Computed values

PET-OMAD-S (machine-learned potential) gives In2S2Se3 [Cm] a bulk modulus B of 26 GPa.
PET-OMAD-S (machine-learned potential) gives Ag2MgS2 [P2_1/c] a lowest Γ-point phonon frequency excluding acoustic modes (imaginary reported as negative) of -31.36 cm-1.